Computed values

Within DFT-LDA, CSe2 [P42/mnm] (at 3 GPa) is found to have a V/N of 21.8 Å³/atom.